Simulation summary

[PBEsol] PbIn4P4Se [R3m]: formation energy = -0.2 eV/atom
[r2SCAN+D4] BaHBrCl [Pm, #6]: formation energy = -2.1 eV/atom
[optB88-vdW] ordered ZrS1.25Se0.75 [Pm, #6] (remark: doubtful: it includes the strain energy of another functional's geometry): formation energy = -1.7 eV/atom
[r2SCAN] Ta3VW4 [Cmmm, #65]: formation energy = -0.1 eV/atom
[PET-OMat-S+D3(BJ) (machine-learned potential)] KInTe2 [I-4m2, #119]: formation energy = -0.6 eV/atom
[SevenNet-0 (machine-learned potential)] ordered Rb0.5K0.5NaSe0.5S0.5 [Imm2, #44]: formation energy = -1.1 eV/atom
[MACE-MPA-0 (machine-learned potential)] Ti8Ni2AgPd [I4/mmm]: formation energy = -0.3 eV/atom
[SevenNet-l3i5 (machine-learned potential)] K3O4F [I4/mmm, #139]: formation energy = -1.3 eV/atom